Task: estimate the transition-state theory on r2SCAN on r2SCAN+rVV10 geometries result for one H2O molecule in hydrogenated a-SiCN containing 21 atom % H (Si₄₆N₃₂C₂₆H₂₈ supercell) (remark: not checked against measurements; the glass is a bond-switching model; may hold only below about 10^1 Pa; for the intact gas, which may also react with the glass; may be too low, as a cell with no path isn't counted; uncertain by an order of magnitude or more; a real film may be far more permeable; in some cells a lower path may be missing).
Answer: log10 of the permeability coefficient in mol/(m·s·Pa) at infinite dilution and 25 °C, median over 4 simulation cells -36.3

Q: What does LC-ωPBE-D3(BJ)/SMD//B3LYP-D4 give for the aqueous cleavage of the Si-O bond of Si(OSi(OH)3)(OH)2-OSi(OH)3 (a cluster model of SiO2) by acid hydrolysis with H3O⁺ (3 further explicit waters, etchant at 1 mol/L, associative path) (remark: this method missed its lab check; probably too high, as the hydronium must stay beside the bond)?
A: The Gibbs free energy barrier at 25 °C (largest rise from the reactants or any preceding minimum) is 85.0 kJ/mol and the lg(k/s⁻¹) per bond from Eyring theory at 25 °C and c(etchant) = 1 mol/L is -2.1.

Task: estimate the r2SCAN+rVV10 result for a rutile TiO₂ supercell (8 formula units) with 1 Al substituting for Ti and 1 F for O (lowest-energy configuration found, (001) film under +2% biaxial strain, space group Cm) (remark: not checked against measurements).
Answer: effective CN of Ti atoms 5.6, maximum deviation of titanium from its ideal crystallographic position 0.26 Å, maximum deviation of oxygen from its ideal crystallographic position 0.08 Å and maximum deviation of fluorine from its ideal crystallographic position 0.10 Å

Task: estimate the HSE06//r2SCAN+rVV10 result for the removal of one surface atom as H2O(g) on α-cristobalite SiO2(101) with 4.9 single silanols per nm², after adsorbing 0.6 HF per nm² (1.63 nm² cell) (remark: not checked against measurements; an upper bound).
Answer: removal energy at the easiest site found, with any ligands taken from the surface 0.55 eV

Q: What does transition-state theory on r2SCAN+rVV10 give for the reaction Hf(NMe2)4 → C8H23HfN4* + H* (by C-H scission; Hf(NMe2)4 = tetrakis(dimethylamido)hafnium) at a full inhibitor layer of diethyl sulfide (bound by Et2S → C4H9S* + ½ H2; 2.7 per nm²) on Cu (111), bare (supercell area 1.48 nm², p_gas = 10 Pa) (remark: not checked against measurements; a product has no bond to the surface, and might desorb; the inhibitors move aside, over an unknown barrier; with estimated vibrations)?
A: The lg(k_rev/s⁻¹), T = 250 °C is 10.5.

Q: What does r2SCAN meta-GGA give for an O atom (bonded to 4 Zn; 3.62 Å from the defect) at interstitial H (charge -1; as a hydroxyl; nearest metals Zn at 2.4 Å, Zn at 2.4 Å, Zn at 2.6 Å, Zn at 2.7 Å and In at 2.7 Å) in In-Ga-Zn oxide (amorphous, 1:3:6 metal atomic ratio) (remark: such values missed their lab check; a learned potential made the glass; it may ionize in a larger cell; metals trap two of the electrons, and in HSE06 such forms are almost never as stable as charge +1; the sign means little, as η is near 1)?
A: The ¹⁷O quadrupole coupling constant (C_Q) is -1.28 MHz and the η (EFG) is 0.95.

Task: estimate the ωB97M-V//ωB97X-D3(BJ) result for the gas-phase dissociation AlBr3(NHMe2)⁻ → AlBr2(NHMe2)⁻ + Br (remark: not checked against measurements).
Answer: ΔE_diss(0 K) 2.97 eV

Q: What does transition-state theory on HSE06-D3(BJ)//r2SCAN+rVV10 with a CCSD(T) cluster correction give for the reaction Br* + H* → HBr(g) (recombinative desorption) at two bonded surface atoms (Ge-Br and Ge-H) on otherwise H-covered Si(110) (1.25 nm² cell) (remark: r2SCAN+rVV10 missed its lab check on barriers; the products lie above the transition state)?
A: The log k (base 10, s⁻¹), 400 °C is -2.8, the log k (base 10, s⁻¹), 600 °C is 0.9, the log k (base 10, s⁻¹), 800 °C is 3.2 and the log k (base 10, s⁻¹), 1000 °C is 4.8.

Q: What does HSE06 ΔSCF on r2SCAN+rVV10 geometries give for a surface O atom (bonded to H and Hf, and to Hf of the adsorbate; 0.1 Å above the adsorbate-free surface's top heavy atom) beside reacted HfCp(NMe2)3 (split into C9H17HfN2 (on O) and C2H7N (with H from the slab, with no bond to the surface)) on amorphous HfO₂ with a surface OH density of 6.7 nm⁻² (surface coverage 0.84 nm⁻²) (remark: its lab check passed, but had no case like this; one small patch, and a learned potential made the glass; other products may be lower)?
A: The O 1s binding energy (referenced to the vacuum level of the adsorbate-free surface, calibrated to one measured line) is 536.03 eV and the O 1s relative binding energy (substrate line set to zero) is 1.68 eV.

Q: What does r2SCAN+rVV10 give for clean TaC(100) with adsorbed HfCl₄ (coverage 0.78 × 10¹⁴ cm⁻², molecular state)?
A: The shortest Cl_ads–Ta_surf bond distance is 2.64 Å, the shortest Hf_ads–C_surf bond distance is 2.08 Å and the largest change in Hf–Cl bond distance upon adsorption is 0.164 Å.

Task: estimate the HSE06 on r2SCAN geometries result for an O atom (bonded to 3 In; 2.68 Å from the defect) at an O vacancy holding one H (charge -1; as H on metal; the missing O was bonded to 2 In and 1 Ga; nearest metals In at 1.8 Å, In at 2.1 Å, Ga at 2.1 Å, In at 3.7 Å and Ga at 3.7 Å) in amorphous In-Ga oxide (In:Ga = 1:1) (remark: such values missed their lab check; a learned potential made the glass; metals trap two of the electrons, and in HSE06 such forms are almost never as stable as charge +1).
Answer: ¹⁷O quadrupole coupling constant (C_Q) 4.32 MHz

Task: estimate the transition-state theory on r2SCAN+rVV10 result for the reaction Ru(EtCp)2 → Ru(EtCp)* + EtCp* (Ru(EtCp)2 = bis(ethylcyclopentadienyl)ruthenium) at a full inhibitor layer of 3-hexyne (bound by hexyne → C6H9* + ½ H2; 3.3 per nm²) on Mo (110), bare (supercell area 1.54 nm², p_gas = 10 Pa) (remark: not checked against measurements; from a constrained structure, not a true saddle; the inhibitors move aside, over an unknown barrier; with estimated vibrations).
Answer: log10 of the prefactor of the reaction from the adsorbed state in s⁻¹ at 250 °C 12.9 and log10 of the rate constant from the adsorbed state in s⁻¹ at 250 °C -45.3

Q: What does r2SCAN meta-GGA give for aluminum nitride (AlN) [P6₃mc, #186] (wurtzite phase, strained uniaxially along the (0001) normal, zero transverse strain)?
A: The d(Al–N) of the most stretched bond at tensile strain ε = 15% is 2.191 Å, the d(Al–N) of the most stretched bond at tensile strain ε = 16.5% is 2.247 Å and the d(Al–N) of the most stretched bond at tensile strain ε = 18% is 2.311 Å.

Q: What does rev-vdW-DF2 on r2SCAN+rVV10 geometries give for the reaction P-O + H2O → P-OH + H-O of one molecule with one P-O bond in borophosphosilicate glass (BPSG) with 3 B and 2 P atoms per 14 Si atoms (Si₂₈B₆P₄O₇₅ cell) (lowest obtained in a survey of bonds of the same type) (remark: the same calculation in r2SCAN+rVV10 missed its lab check on reaction energies; the glass is a bond-switching model)?
A: The overall reaction energy from the free gas molecule and guest-free glass to the product (negative if downhill) is -0.67 eV.

Task: estimate the rev-vdW-DF2 result for an adatom of H on the S face on free-standing monolayer MoSSe (Janus 2H) (remark: not checked against measurements).
Answer: neutral defect formation energy referenced to H₂ gas 1.57 eV

Q: What does HSE06 hybrid DFT give for Cu on In's site in bixbyite In2O3 [Ia-3] (charge 0, spin 1, on the In site with 6 O at a mean 2.18 Å, about S6 symmetry, nucleus: In with 6 O at 2.13 to 2.22 Å, 3.3 Å from the atom with the most spin, mean of 6 alike) (remark: the isotropic part lacks core polarization)?
A: The smallest-magnitude principal value of the ¹¹⁵In hyperfine tensor is -31.6 MHz, the A(¹¹⁵In) principal value (second largest in magnitude) is -32.1 MHz and the A(¹¹⁵In) principal value (largest in magnitude) is -32.1 MHz.